Crystal	Symmetry	Case	Functional	Remark	Defect formation energy [eV]
Hg3Zn2Se5 (mercury zinc selenide)	Cm, monoclinic	neutral missing Hg atom (site 1 of 3), 30-atom simulation cell, with respect to the elemental phases	PBEsol	doubtful	1.76
CaYPt2 intermetallic	P4/mmm, tetragonal	neutral Ca-on-Y antisite, 32-atom simulation cell, with respect to the elemental phases	PBEsol	-	0.80
Pb2HfTiO6 (lead hafnium titanium oxide)	Cm, monoclinic	neutral missing O atom (site 4 of 4), 30-atom simulation cell, with respect to the elemental phases	r2SCAN	-	5.48
SrZnBiH (strontium zinc bismuth hydride)	P3m1, trigonal	neutral missing Sr atom, 36-atom simulation cell, with respect to the elemental phases	HSE06	doubtful: it includes the strain energy of another functional's geometry	4.43